Simulation summary

crystal  case  method  remark  result
gaseous ZrH  name: zirconium monohydride  B2GP-PLYP-D3(BJ)//ωB97X-D3(BJ)  not checked against measurements; a ground state's spin is unsure  vertical ionization energy 6.52 eV; adiabatic ionization energy 6.51 eV
gaseous PhPO3H2  name: phenylphosphonic acid  r2SCAN-D4//ωB97X-D3(BJ)  this method's mean absolute error is over its lab check's limit  vertical ionization energy 9.28 eV